Computed values

According to r²SCAN, TlCuZrSe3 (space group Cmcm) has a theoretical smallest direct gap of 0.577 eV. According to rVV10, a sheet of SnZnS2 (space group Cm) (1 layer) has a theoretical smallest direct gap of 2.207 eV. According to MS-PBEl, a GeNaSb(10-10) slab (space group P63mc) (7.0 Å thick) has a theoretical smallest direct gap of 0.813 eV. According to HSE06+D3, a sheet of RuSe2 (space group C2/m) (1 layer) has a theoretical smallest direct gap of 1.815 eV. According to HSE, the (11-20) surface of InAl2B2As5 (space group R3m) (5.7 Å film) has a theoretical smallest direct gap of 0.962 eV. According to GGA-PBEsol, a CsLaSTe(11-20) slab (space group R3m) (6.7 Å thick) has a theoretical smallest direct gap of 1.502 eV. According to HISS, a (100)-oriented film of rubidium gold copper telluride (Rb2AuCuTe2) (~8 Å thick, indexed on the ordered crystal's axes, outermost Rb replaced by Cs) has a theoretical smallest direct gap of 2.363 eV. At the HISS level, an Ag2AsS4Tl(010) slab (space group I222) (16.9 Å thick) (remark: doubtful: the cells may differ in a second way, such as a distortion that only some of them made, so their differences needn't come from the stated change) shows a theoretical smallest direct gap of 2.561 eV. According to HISS, an AsCuTe3(100) slab (space group Cmc21) (8.5 Å thick) has a theoretical smallest direct gap of 0.996 eV. According to HSE, the (100) face of potassium gold chloride (KAuCl2) (space group C2/m) (12.2 Å thick) has a theoretical smallest direct gap of 5.081 eV. At the r²SCAN level, a CaFHO(100) slab (space group Pmn21) (7.0 Å thick) shows a theoretical smallest direct gap of 5.017 eV. At the HISS level, a H2INa3(010) slab (space group Immm) (9.4 Å thick) shows a theoretical smallest direct gap of 4.982 eV. At the sX-LDA level, ZrPt2S2Se4 (space group Cm) shows a theoretical smallest direct gap of 1.129 eV. At the HSE level, an AlNO2Zn2(100) slab (space group Cmc21) (14.2 Å thick) shows a theoretical smallest direct gap of 3.373 eV. Experiment gives bulk Te (P3121) a band gap of 0.33 eV (298 K). According to GGA-PBEsol, the (0001) face of tellurium (Te) (space group P3121) (6.0 Å thick) has a theoretical smallest direct gap of 0.961 eV. According to HISS+SOC, a (010)-oriented film of potassium lithium antimonide (KLi2Sb) (~14 Å thick, indexed on the ordered crystal's axes, outermost Li replaced by Ag) has a theoretical smallest direct gap of 1.705 eV. According to HSE, an AcKSeTe(11-20) slab (space group R3m) (9.3 Å thick) has a theoretical smallest direct gap of 2.813 eV. At the HSE level, the (100) surface of FrLiPo (space group P4/nmm) (7.7 Å film) shows a theoretical smallest direct gap of 1.887 eV. At the HSE level, a SeSr3Te2(001) slab (space group Immm) (13.8 Å thick) shows a theoretical smallest direct gap of 2.363 eV. At the GGA-PBEsol level, an AsCa2MgSb(100) slab (space group Cmc21) (4.4 Å thick) shows a theoretical smallest direct gap of 0.474 eV. According to HSE06@PBE, the (11-20) surface of MgPbSSe (space group P-6m2) (3.9 Å film) has a theoretical smallest direct gap of 2.754 eV. At the HSE level, the (010) surface of YS2 (space group C2/m) (8.5 Å film) shows a theoretical smallest direct gap of 2.854 eV. According to HSE12s, a nanosheet of HfSSe (space group C2/c) (2-layer slab) has a theoretical smallest direct gap of 1.558 eV. At the HISS+SOC level, an ordered Cs0.5Li0.5CuBr2(010) slab (space group I222) (12.5 Å thick) shows a theoretical smallest direct gap of 4.589 eV. According to HSE06+D3(BJ), a sheet of InGaSSe2 (space group R3m) (3 layers) (remark: doubtful: the run may have ended in a false, metastable or unconverged electronic or spin state) has a theoretical smallest direct gap of 0.374 eV. At the HSE level, the (110) surface of Ba2SrSeO6 (space group Fm-3m) (8.8 Å film) shows a theoretical smallest direct gap of 2.993 eV. According to HSE, an ordered In0.6Al0.4As0.2Sb0.8(100) slab (space group C2) (14.9 Å thick) has a theoretical smallest direct gap of 1.280 eV. At the r²SCAN level, ordered Mg0.2Zn0.8S0.6Te0.4 (space group R3m) shows a theoretical smallest direct gap of 0.836 eV. According to N12-SX, Ge2Se2SnTe (space group Cmc21) has a theoretical smallest direct gap of 1.126 eV. At the HSE level, the (010) surface of Mg2CdZnS4 (space group Cm) (6.0 Å film) shows a theoretical smallest direct gap of 3.799 eV. At the HSE level, an antifluorite dimagnesium carbide(110) slab (11.5 Å thick) shows a theoretical smallest direct gap of 1.184 eV. At the HSE12 level, indium tin molybdenum oxide (In2SnMoO8) (space group Cmmm) shows a theoretical smallest direct gap of 3.060 eV.